{"formula": "Ca₄TiN₄", "sg": "#2", "case": "start: r²SCAN", "xc": "G0W0@r2SCAN", "least direct gap by G0W0 from r2SCAN [eV]": 2.76, "excess of the least direct gap over the band gap by G0W0 from r2SCAN [eV]": 0.14}
{"formula": "As₂Te₃", "sg": "#163", "xc": "r2SCAN+rVV10", "net magnetic moment [μB/atom]": 0.0}
{"formula": "Si39BC39As", "sg": "P1", "xc": "DFT-r2SCAN", "formation energy [eV/atom]": -0.3}
{"formula": "Zr₆Pd₁₆Al₇", "sg": "#225", "xc": "DFT (LDA)", "volume [Å³/atom]": 15}
{"formula": "Mg₃NiTi₄N₈", "sg": "#166", "xc": "DFT-r2SCAN", "volume [Å³/atom]": 10}
{"formula": "Gd3IrTe2", "sg": "I4/mmm", "xc": "r2SCAN+rVV10", "density [g/cm³]": 9.06, "cohesive energy [eV/atom]": 5.53, "states at Fermi level [per eV per atom]": 0.519}
{"formula": "Ra₂Ba₂O(O₂)₃", "sg": "#51", "xc": "r2SCAN+rVV10", "formation energy [eV/atom]": -2.2}
{"formula": "MgZnS2", "sg": "P3m1", "xc": "DFT-HSE06", "formation energy [eV/atom]": -1.2}
{"formula": "In₄AsP₃", "sg": "#215", "xc": "r2SCAN+rVV10", "binding energy of a hydrogen-like donor [meV]": 4.7, "orbital radius of a hydrogen-like donor [Å]": 115.6, "static permittivity that screens a point charge": 13.2}
{"formula": "Pb₂Pa₂O₇", "sg": "#227", "xc": "r2SCAN+rVV10", "net magnetic moment [μB/atom]": 0.0}
{"formula": "Ag2IF", "sg": "Cmce", "xc": "r2SCAN+rVV10", "theoretical band gap [eV]": 1.1}
{"formula": "Mg7Ga8SnSe12S8", "sg": "P3m1", "xc": "HSE06+D3", "net magnetic moment [μB/atom]": 0.0}
{"formula": "Hf₆N", "sg": "#148", "case": "(112̄3) face", "xc": "DFT-r2SCAN", "surface energy [J/m2]": 2.2}
{"formula": "BiHf₄Zr₃O₁₆", "sg": "#1", "case": "(010) face", "xc": "DFT-r2SCAN", "remark": "may be polar", "surface energy [J/m2]": 1.2}
{"formula": "BaCuAs", "sg": "#194", "xc": "r2SCAN+rVV10", "volume [Å³/atom]": 25}
{"formula": "Ag₂In₈As₇Te₃", "sg": "#8", "xc": "DFT-r2SCAN", "shear modulus [GPa]": 20, "Young's modulus [GPa]": 54}
{"formula": "HfSn₄O₁₀", "sg": "#65", "xc": "DFT-HSE06", "theoretical least direct gap [eV]": 3.08, "theoretical band gap with spin-orbit coupling [eV]": 3.09}
{"formula": "SrScS2", "sg": "R-3m", "xc": "DFT-r2SCAN", "theoretical band gap [eV]": 0.0}
{"formula": "Cs₂NaGaAs₂", "sg": "#72", "case": "(100) face", "xc": "HSE06, as a correction to r2SCAN+rVV10", "ionisation energy by HSE06 [eV]": 2.32, "electron affinity by HSE06 [eV]": 0.36}
{"formula": "GaTi2VO8", "sg": "Cmce", "case": "(001) surface", "xc": "HSE06, as a correction to r2SCAN+rVV10", "ionisation energy by HSE06 [eV]": 8.36}
{"formula": "Sr6CrTi5IrV11O48", "sg": "P1", "xc": "DFT-HSE06", "theoretical band gap [eV]": 1.7}
{"formula": "Al2Ti5N3", "sg": "R-3m", "case": "(01-12) surface", "xc": "DFT-r2SCAN", "work function [eV]": 3.8}
{"formula": "Cu₃PtAl₄Te₈", "sg": "#81", "xc": "r2SCAN+rVV10", "bulk modulus [GPa]": 61}
{"formula": "MgIn₄Al₂SiP₈", "sg": "#3", "case": "(101) face", "xc": "r2SCAN+rVV10", "remark": "may be polar", "surface energy [J/m2]": 1.0}
{"formula": "NaLiO", "sg": "#194", "xc": "DFT-r2SCAN", "theoretical band gap [eV]": 3.9}
{"formula": "AgGa₆Br₆Cl₅", "sg": "#1", "xc": "r2SCAN+rVV10", "formation energy [eV/atom]": -0.9}
{"formula": "CoNi₅Cu₅ZnH₆", "sg": "#47", "xc": "DFT-r2SCAN", "net magnetic moment [μB/atom]": 0.0}
{"formula": "Cu₂Mg₂(SO₄)₃", "sg": "#60", "xc": "DFT-r2SCAN", "net magnetic moment [μB/atom]": 0.0}
{"formula": "Y₄Sb₃O", "sg": "#129", "case": "(001) face", "xc": "DFT-PBEsol", "surface energy [J/m2]": 0.7}
{"formula": "CaZr₂ON₂", "sg": "#139", "xc": "DFT-r2SCAN", "shear modulus [GPa]": 137, "Young's modulus [GPa]": 333}
{"formula": "NdNiB", "sg": "P4/nmm", "xc": "r2SCAN+rVV10", "volume [Å³/atom]": 17}
{"formula": "MgTaN₂", "sg": "#141", "xc": "r2SCAN+rVV10", "net magnetic moment [μB/atom]": 0.0}